Calculated properties

PBE gives Ta$_{2}$Se$_{5}$ (C2/m) an E$_{form}$ of -0.4 eV/atom.